At the PBE+D3(BJ) level, AlBNSb [P-6m2] (on the lattice of AlBNAs) shows a calculated energy band gap of 0.00 eV. At the GGA-PBE level, SnSiGe2 [P3m1] shows an a of 4.158 Å, a lattice parameter c of 6.896 Å, a mass per unit volume of 4.696 g/cm3, a mean nearest-neighbour (NN) spacing of 2.532 Å, a shortest Si nearest-neighbour distance of 2.514 Å and a longest center-to-vertex distance in the Si coordination polyhedron of 2.633 Å. At the GGA-PBEsol level, HfTa3O8 [C2/m] shows a cell volume per atom of 11.9 Å3/atom. According to r2SCAN meta-GGA, tetragonal CuNd2O4 [No. 139] (+4.5% [100] uniaxial strain) has a calculated energy band gap of 0.00 eV. At the PET-OMat-S (machine-learned potential) level, 2H-Ge shows a frequency of the lowest Γ-point optical mode (negative values denote imaginary frequencies) of 48.76 cm-1. According to rVV10, NbSTe [P-6m2] has a mass per unit volume of 5.931 g/cm3, a mean nearest-neighbour (NN) spacing of 2.681 Å, an a of 3.503 Å, a lattice parameter c of 13.31 Å and a mean distance between the niobium site and the 6 closest atoms of 2.681 Å. According to GGA-PBE, monoclinic CrLiO2 [No. 12] has a net magnetic moment μ of 0.00 μ_B/atom. According to GGA-PBE, orthorhombic Co3NdSi2 [No. 74] has an a of 6.859 Å, a cell parameter along the b axis of 9.248 Å and a lattice parameter c of 5.335 Å. At the GGA-PBEsol level, MgZn5S3Se3 [P3m1] shows a calculated direct band gap of 1.548 eV. At the HSEsol level, a sheet of Pt4Se3S3Te2 (remark: doubtful) shows an ionisation energy of 5.32 eV. At the GGA-PBEsol level, trigonal HfO9Sr3Ti2 [No. 164] (ε_biax = +1.5% in the (0001) plane) shows an a of 5.683 Å, a lattice parameter c of 6.799 Å, a mass per unit volume of 5.947 g/cm3, a mean nearest-neighbour (NN) spacing of 2.128 Å, a shortest Ti nearest-neighbour distance of 1.952 Å and a longest center-to-vertex distance in the Ti coordination polyhedron of 1.977 Å. At the GGA-PBEsol level, monoclinic Co3Ni3Pt2 [No. 6] shows a DOS within ~0.2 eV of E_F of 1.137 states/eV per atom, a spin polarization around the Fermi energy of -70.66 % and a largest local spin magnetic moment μ_spin of 1.794 μ_B. According to DFT-LDA, orthorhombic BaO3Pb (remark: doubtful: the gap is so narrow that the bands may be inverted) has a CBM effective mass of 0.70 m_e. According to GGA-PBE, IrPtGeSi [Pm] (+1% biaxial strain in the (010) plane, other dimensions held) has a mean nearest-neighbour (NN) spacing of 2.462 Å, a shortest Ge nearest-neighbour distance of 2.482 Å and a longest center-to-vertex distance in the Ge coordination polyhedron of 2.982 Å. According to PBE+U, monoclinic F10MgMn2 [No. 5] has an a of 8.465 Å, a cell parameter along the b axis of 6.192 Å, a lattice parameter c of 7.379 Å and an interaxial angle β in the conventional cell of 116.0 deg. At the rev-vdW-DF2 level, trigonal HfReTe4 [No. 156] shows a mass per unit volume of 8.714 g/cm3, a mean nearest-neighbour (NN) spacing of 2.794 Å, an a of 3.816 Å, a lattice parameter c of 13.22 Å and a mean distance between the hafnium site and the 6 closest atoms of 2.867 Å.